Calculated properties

When holes in the valence band of lead(II) selenite in P21/m is calculated with HSE06 + spin-orbit coupling, the S at carrier concentration 1e+18 cm⁻³ and T = 600 K is 670 uV/K, the S at carrier concentration 1e+19 cm⁻³ and T = 600 K is 472 uV/K, the S at carrier concentration 1e+20 cm⁻³ and T = 600 K is 276 uV/K and the S at carrier concentration 1e+21 cm⁻³ and T = 600 K is 102 uV/K.
When holes in the valence band of TiP2O6F2 in P-3m1 is calculated with r2SCAN + spin-orbit coupling, the S at carrier concentration 1e+18 cm⁻³ and T = 600 K is 704 uV/K, the S at carrier concentration 1e+19 cm⁻³ and T = 600 K is 506 uV/K, the S at carrier concentration 1e+20 cm⁻³ and T = 600 K is 307 uV/K and the S at carrier concentration 1e+21 cm⁻³ and T = 600 K is 114 uV/K.
We ran HSE06 + spin-orbit coupling on holes in ZnGaAlSe4 in I-4 and found that its S at carrier concentration 1e+18 cm⁻³ and T = 600 K is 666 uV/K, its S at carrier concentration 1e+19 cm⁻³ and T = 600 K is 469 uV/K, its S at carrier concentration 1e+20 cm⁻³ and T = 600 K is 280 uV/K and its S at carrier concentration 1e+21 cm⁻³ and T = 600 K is 125 uV/K.
When holes in C12H10Cl2HgN2O4 in P-1 is calculated with HSE06 + spin-orbit coupling, the S at carrier concentration 1e+18 cm⁻³ and T = 600 K is 678 uV/K, the S at carrier concentration 1e+19 cm⁻³ and T = 600 K is 479 uV/K, the S at carrier concentration 1e+20 cm⁻³ and T = 600 K is 279 uV/K and the S at carrier concentration 1e+21 cm⁻³ and T = 600 K is 76 uV/K.